| formula | symmetry | theory | result |
|---|---|---|---|
| orthorhombic Ir3Ni5 | Cmmm | r2SCAN | Fermi-level DOS projected onto Ni 3d orbitals (per eV per Ni atom) 1.18; Fermi-level DOS projected onto Ir 5d orbitals (per eV per Ir atom) 1.32 |
| CaHf4Se8 | R-3m | r²SCAN+rVV10 | Fermi-level DOS projected onto Ca 3d orbitals (per eV per Ca atom) 0.15; Fermi-level DOS projected onto Hf 5d orbitals (per eV per Hf atom) 0.74; Fermi-level DOS projected onto Se 4p orbitals (per eV per Se atom) 0.085 |
| hexagonal PdSi2Y3Zn3 | P-62m | r2SCAN | Fermi-level DOS projected onto Y 4d orbitals (per eV per Y atom) 0.74; Fermi-level DOS projected onto Pd 4d orbitals (per eV per Pd atom) 0.13; Fermi-level DOS projected onto Zn 3d orbitals (per eV per Zn atom) 0.011; Fermi-level DOS projected onto Si 3p orbitals (per eV per Si atom) 0.18 |
| hexagonal Cl3Hf | P63/mcm | r²SCAN+rVV10 | Fermi-level DOS projected onto Hf 5d orbitals (per eV per Hf atom) 0.31; Fermi-level DOS projected onto Cl 3p orbitals (per eV per Cl atom) 0.025 |
| MnCuAl | P4/nmm | r2SCAN | Fermi-level DOS projected onto Mn 3d orbitals (per eV per Mn atom) 0.62; Fermi-level DOS projected onto Cu 3d orbitals (per eV per Cu atom) 0.065; Fermi-level DOS projected onto Al 3p orbitals (per eV per Al atom) 0.22 |
| ZrRh6Al5 | Cmmm | r2SCAN | Fermi-level DOS projected onto Zr 4d orbitals (per eV per Zr atom) 0.26; Fermi-level DOS projected onto Rh 4d orbitals (per eV per Rh atom) 0.34; Fermi-level DOS projected onto Al 3p orbitals (per eV per Al atom) 0.16 |
| orthorhombic Al3La5Ni2 | Cmcm | r2SCAN | Fermi-level DOS projected onto La 5d orbitals (per eV per La atom) 0.95; Fermi-level DOS projected onto La 4f orbitals (per eV per La atom) 0.10; Fermi-level DOS projected onto Ni 3d orbitals (per eV per Ni atom) 0.46; Fermi-level DOS projected onto Al 3p orbitals (per eV per Al atom) 0.51 |
| orthorhombic Al9Pd4Y11 | Cmmm | r2SCAN | Fermi-level DOS projected onto Y 4d orbitals (per eV per Y atom) 0.61; Fermi-level DOS projected onto Pd 4d orbitals (per eV per Pd atom) 0.10; Fermi-level DOS projected onto Al 3p orbitals (per eV per Al atom) 0.29 |
| monoclinic Au3Sb2Sn2 | C2/m | r²SCAN+rVV10 | Fermi-level DOS projected onto Au 5d orbitals (per eV per Au atom) 0.097; Fermi-level DOS projected onto Sn 5s orbitals (per eV per Sn atom) 0.082; Fermi-level DOS projected onto Sn 5p orbitals (per eV per Sn atom) 0.44; Fermi-level DOS projected onto Sb 5s orbitals (per eV per Sb atom) 0.070; Fermi-level DOS projected onto Sb 5p orbitals (per eV per Sb atom) 0.46 |
| tetragonal Al4Pd3Sr2Zn | P-4m2 | r2SCAN | Fermi-level DOS projected onto Sr 4d orbitals (per eV per Sr atom) 0.56; Fermi-level DOS projected onto Pd 4d orbitals (per eV per Pd atom) 0.21; Fermi-level DOS projected onto Zn 3d orbitals (per eV per Zn atom) 0.014; Fermi-level DOS projected onto Al 3p orbitals (per eV per Al atom) 0.65 |
| orthorhombic LaNNi2Sn | Cmcm | r2SCAN | Fermi-level DOS projected onto La 5d orbitals (per eV per La atom) 0.35; Fermi-level DOS projected onto La 4f orbitals (per eV per La atom) 0.087; Fermi-level DOS projected onto Ni 3d orbitals (per eV per Ni atom) 0.69; Fermi-level DOS projected onto Sn 5s orbitals (per eV per Sn atom) 0.030; Fermi-level DOS projected onto Sn 5p orbitals (per eV per Sn atom) 0.42; Fermi-level DOS projected onto N 2p orbitals (per eV per N atom) 0.36 |
| Ba3YTe4 | Cmmm | r²SCAN+rVV10 | Fermi-level DOS projected onto Ba 5d orbitals (per eV per Ba atom) 0.41; Fermi-level DOS projected onto Y 4d orbitals (per eV per Y atom) 0.94; Fermi-level DOS projected onto Te 5s orbitals (per eV per Te atom) 0.002; Fermi-level DOS projected onto Te 5p orbitals (per eV per Te atom) 0.040 |
| hexagonal AuCuMg3RhY3 | P-6 | r2SCAN | Fermi-level DOS projected onto Y 4d orbitals (per eV per Y atom) 1.35; Fermi-level DOS projected onto Rh 4d orbitals (per eV per Rh atom) 0.34; Fermi-level DOS projected onto Cu 3d orbitals (per eV per Cu atom) 0.095; Fermi-level DOS projected onto Au 5d orbitals (per eV per Au atom) 0.069 |
| orthorhombic Bi2Rh2Sc7 | Imm2 | r2SCAN | Fermi-level DOS projected onto Sc 3d orbitals (per eV per Sc atom) 0.79; Fermi-level DOS projected onto Rh 4d orbitals (per eV per Rh atom) 0.17; Fermi-level DOS projected onto Bi 6s orbitals (per eV per Bi atom) 0.013; Fermi-level DOS projected onto Bi 6p orbitals (per eV per Bi atom) 0.29 |
| orthorhombic K4P3 | Cmcm | r²SCAN+rVV10 | Fermi-level DOS projected onto P 3p orbitals (per eV per P atom) 0.57 |
| AgMg2GeSe4 | I-42m | r²SCAN+rVV10 | Fermi-level DOS projected onto Ag 4d orbitals (per eV per Ag atom) 0.073; Fermi-level DOS projected onto Ge 4s orbitals (per eV per Ge atom) 0.69; Fermi-level DOS projected onto Ge 4p orbitals (per eV per Ge atom) 0.018; Fermi-level DOS projected onto Se 4p orbitals (per eV per Se atom) 0.42 |